DFT results

| crystal | case | functional | remark | defect-induced band shift relative to the Fermi level in cation plane 1 [eV] | defect-induced band shift relative to the Fermi level in cation plane 2 [eV] | defect-induced band shift relative to the Fermi level in cation plane 3 [eV] | defect-induced band shift relative to the Fermi level in cation plane 4 [eV] | defect-induced band shift relative to the Fermi level in cation plane 5 [eV] | defect-induced band shift relative to the Fermi level in cation plane 6 [eV] |
|---|---|---|---|---|---|---|---|---|---|
| polar Pca2_1 Hf0.5Zr0.5O2(001) slab between the (110) faces of two iridium electrodes shorted together | 8 cation planes thick, ordered alloy, fcc Ir strained to fit the film, abrupt single-domain model, polarization counted from cubic fluorite, polarized from bottom to top, with one O vacancy in the outermost layer at the top interface, one per 79 Å², neutral cell, planes counted from the interface that the polarization points away from | r²SCAN+rVV10 | not checked against measurements | -0.01 | -0.01 | -0.02 | -0.04 | -0.05 | -0.06 |